{"formula": "bismuth diselenide", "sg": "C2/m", "xc": "r2SCAN+rVV10", "net magnetic moment μ [Bohr magnetons per atom]": 0.00}
{"formula": "Pt2YZn3", "sg": "P6/mmm", "xc": "r2SCAN meta-GGA", "net magnetic moment μ [Bohr magnetons per atom]": 0.00}
{"formula": "Cu2MgSe4Zr", "sg": "I-42m", "xc": "r2SCAN+rVV10", "net magnetic moment μ [Bohr magnetons per atom]": 0.00}
{"formula": "Cu47MgSn16", "sg": "Cm", "xc": "r2SCAN meta-GGA", "net magnetic moment μ [Bohr magnetons per atom]": 0.00}
{"formula": "BeSnP2", "sg": "I-42d", "xc": "r2SCAN meta-GGA", "net magnetic moment μ [Bohr magnetons per atom]": 0.00}
{"formula": "ErCrF6", "sg": "Fm-3m", "xc": "r2SCAN+U", "remark": "4f moments left out", "net magnetic moment μ [Bohr magnetons per atom]": 0.00}
{"formula": "Mn5Ge3", "sg": "P63/mcm", "xc": "r2SCAN meta-GGA", "net magnetic moment μ [Bohr magnetons per atom]": 1.92, "expt.": "saturation moment per atom = 1.56 μB (Mn5Si3 type)"}
{"formula": "lithium hexafluoroarsenate", "sg": "R-3", "xc": "r2SCAN+rVV10", "net magnetic moment μ [Bohr magnetons per atom]": 0.00}
{"formula": "Li2SnI6", "sg": "P-31m", "xc": "r2SCAN+rVV10", "net magnetic moment μ [Bohr magnetons per atom]": 0.00}
{"formula": "La2GaN3", "sg": "C2/c", "xc": "HSE06 hybrid DFT", "net magnetic moment μ [Bohr magnetons per atom]": 0.00}
{"formula": "inverse spinel copper(II) gallate", "sg": "Imma", "xc": "r2SCAN+U", "net magnetic moment μ [Bohr magnetons per atom]": 0.00}
{"formula": "Ag2HgS3SeSn", "sg": "Cm", "xc": "r2SCAN meta-GGA", "net magnetic moment μ [Bohr magnetons per atom]": 0.00}
{"formula": "Sn2Te3", "sg": "Pnma", "xc": "vdW-DF3-opt2", "net magnetic moment μ [Bohr magnetons per atom]": 0.00}
{"formula": "KO6TaW", "sg": "R3m", "xc": "r2SCAN meta-GGA", "net magnetic moment μ [Bohr magnetons per atom]": 0.00}
{"formula": "Ba12O28Ru3Ti", "sg": "P1", "xc": "r2SCAN meta-GGA", "remark": "the magnetic order is undecided", "net magnetic moment μ [Bohr magnetons per atom]": 0.09}
{"formula": "Cu8Mn7SnO16", "sg": "P-1", "xc": "r2SCAN+U", "remark": "the magnetic order is undecided", "net magnetic moment μ [Bohr magnetons per atom]": 0.16}
{"formula": "C4Co4Na12NbO28P3", "sg": "P1", "xc": "HSE06 hybrid DFT", "remark": "the magnetic order is undecided", "net magnetic moment μ [Bohr magnetons per atom]": 0.00}
{"formula": "F48PtSb7Te16", "sg": "P1", "xc": "r2SCAN+rVV10", "net magnetic moment μ [Bohr magnetons per atom]": 0.00}
{"formula": "AgAsGeS", "sg": "R3m", "xc": "r2SCAN meta-GGA", "net magnetic moment μ [Bohr magnetons per atom]": 0.00}
{"formula": "CTh2", "sg": "R-3m", "xc": "vdW-DF3-opt2", "net magnetic moment μ [Bohr magnetons per atom]": 0.00}
{"formula": "Cu2MoO4(SeO3)", "sg": "P21/c", "xc": "r2SCAN+U+rVV10", "net magnetic moment μ [Bohr magnetons per atom]": 0.00}
{"formula": "Ca10AlTi8TaSi10O50", "sg": "P-1", "xc": "r2SCAN+U", "net magnetic moment μ [Bohr magnetons per atom]": 0.00}
{"formula": "Ba2CaMoO6", "sg": "Fm-3m", "xc": "r2SCAN meta-GGA", "net magnetic moment μ [Bohr magnetons per atom]": 0.00}
{"formula": "Ge3RuY3", "sg": "C2/m", "xc": "r2SCAN meta-GGA", "net magnetic moment μ [Bohr magnetons per atom]": 0.00}